First-principles data

Within ωB97X-D3(BJ), the gas-phase ligand-exchange reaction Sn(CH3)4 + GeH4 → SnH(CH3)3 + GeH3CH3 is found to have an activation entropy ΔS‡ at 298 K and 1 bar for the singlet pathway from isolated reactants of -138.7 J/(mol K) and a vibrational zero-point component of Δ‡H on the singlet PES referenced to the separated reactants of 3.5 kJ mol⁻¹.

Within ωB97X-D3(BJ), the gas-phase reaction Al(CH3)2Cl + CH3SH → Al(CH3S)(CH3)Cl + CH4 is found to have an activation entropy ΔS‡ at 298 K and 1 bar for the singlet pathway from isolated reactants of -173.5 J/(mol K) and a vibrational zero-point component of Δ‡H on the singlet PES referenced to the separated reactants of 1.0 kJ mol⁻¹.

Within ωB97X-D3(BJ), the gas-phase reaction Nb(OH)2Cl3 + H2O → Nb(OH)3Cl2 + HCl is found to have an activation entropy ΔS‡ at 298 K and 1 bar for the singlet pathway from isolated reactants of -144.5 J/(mol K) and a vibrational zero-point component of Δ‡H on the singlet PES referenced to the separated reactants of -4.3 kJ mol⁻¹.

Within ωB97X-D3(BJ), the Si(CH3)3 + HCl abstraction channel of the gas-phase Cl + SiH(CH3)3 reaction is found to have a ΔS‡ (298 K, 1 bar, doublet path, vs. separated reactants) of -102.8 J/(mol K) and a change in zero-point energy on going from the free reactants to the doublet transition state of -11.7 kJ mol⁻¹.

Ga(C2H5)3 + NH2 → Ga(CH3CH)(C2H5)2 + NH3 (abstraction, gas phase) was studied in ωB97X-D3(BJ), where its ΔS‡ (298 K, 1 bar, doublet path, vs. separated reactants) equals -151.6 J/(mol K) and its change in zero-point energy on going from the free reactants to the doublet transition state equals 3.0 kJ mol⁻¹.

Within ωB97X-D3(BJ), the gas-phase reaction SiBr3I + HI → SiBr2I2 + HBr is found to have an activation entropy ΔS‡ at 298 K and 1 bar for the singlet pathway from isolated reactants of -138.6 J/(mol K) and a vibrational zero-point component of Δ‡H on the singlet PES referenced to the separated reactants of -1.4 kJ mol⁻¹.

the gas-phase ligand exchange Ti(CH3)2Cp2 + SiH2Cl2 → Ti(CH3)Cp2Cl + SiH2ClCH3 was studied in ωB97X-D3(BJ), where its activation entropy ΔS‡ at 298 K and 1 bar for the singlet pathway from isolated reactants equals -180.1 J/(mol K) and its vibrational zero-point component of Δ‡H on the singlet PES referenced to the separated reactants equals 8.1 kJ mol⁻¹.

Within ωB97X-D3(BJ), the gas-phase ligand exchange RhH(CO)4 + Ga(CH3)3 → Rh(CH3)(CO)4 + GaH(CH3)2 is found to have an activation entropy ΔS‡ at 298 K and 1 bar for the singlet pathway from isolated reactants of -182.9 J/(mol K) and a vibrational zero-point component of Δ‡H on the singlet PES referenced to the separated reactants of 1.9 kJ mol⁻¹.

Within ωB97X-D3(BJ), the gas-phase ligand exchange Cu(P(CH3)3)(acac) + Al(CH3)3 → Cu(P(CH3)3)(CH3) + Al(acac)(CH3)2 (acac: acetylacetonate) is found to have an activation entropy ΔS‡ at 298 K and 1 bar for the singlet pathway from isolated reactants of -211.7 J/(mol K) and a vibrational zero-point component of Δ‡H on the singlet PES referenced to the separated reactants of 8.5 kJ mol⁻¹.

Within ωB97X-D3(BJ) (ωB97X-V for some structures), the gas-phase reaction Mo(CO)5 + Si(OH)3(Si(OH)3) → Mo(Si(OH)3)2(CO)5 (second reactant: a molecular model of an oxygen vacancy, which is an Si-Si bond; surface modeled: silica) is found to have an activation entropy ΔS‡ at 298 K and 1 bar for the singlet pathway from isolated reactants of -200.6 J/(mol K) and a vibrational zero-point component of Δ‡H on the singlet PES referenced to the separated reactants of 4.4 kJ mol⁻¹.

the gas-phase ligand exchange WH(CH3)5 + SiH4 → WH2(CH3)4 + SiH3CH3 was studied in ωB97X-D3(BJ), where its activation entropy ΔS‡ at 298 K and 1 bar for the singlet pathway from isolated reactants equals -176.2 J/(mol K) and its vibrational zero-point component of Δ‡H on the singlet PES referenced to the separated reactants equals 18.9 kJ mol⁻¹.